Lu3PtAl3Ge2 (P-62m) by Eliashberg theory (on r2SCAN's linear response, with PBEsol's spin-orbit correction) => r2SCAN superconducting coherence length in the clean limit, including any spin-orbit correction 136 nm, r2SCAN λ⟨ω²⟩ with spin-orbit correction where applied 249 meV², logarithmic average phonon frequency ω_log in r2SCAN, including any spin-orbit correction 15.4 meV